First-principles data

When HfAuZn (P63/mmc, #194) is calculated with DFT (r2SCAN), the EFG tensor eigenvalue V_zz for Hf is -0.26 ×10²¹ V/m², the (V_xx − V_yy)/V_zz at the Hf site is 0.18, the magnitude of the Hf quadrupole coupling constant is 21.5 MHz, the highest ν_NQR(Hf) is 4.60 MHz, the EFG tensor eigenvalue V_zz for Au is -10.9 ×10²¹ V/m² and the (V_xx − V_yy)/V_zz at the Au site is 0.01.